Sc3InS6 (R3), shells: S 3p
functional: PBEsol-1/2 on S 3p
Eg (PBEsol-1/2, S 3p corrected): 2.59 eV